r2SCAN meta-GGA gives an In atom (bonded to 6 O; 3.86 Å from the defect) at an O vacancy (charge +2; the missing O was bonded to 1 In and 2 Ga; nearest metals Ga at 2.1 Å, In at 2.1 Å, Ga at 2.2 Å, Ga at 2.6 Å and Ga at 3.4 Å) in amorphous In-Ga oxide (In:Ga = 1:2) (remark: not checked against measurements; a learned potential made the glass; includes a lasting rearrangement of the glass; without the cell's charged background, about 0.2 eV higher per unit of positive charge; with the core hole its sign may differ) a ΔE_B(In 1s, initial state) with respect to the pristine-film In average of -0.19 eV and an initial-state contribution to the In 1s binding energy shift, referenced to the same atom with no defect present of 0.00 eV.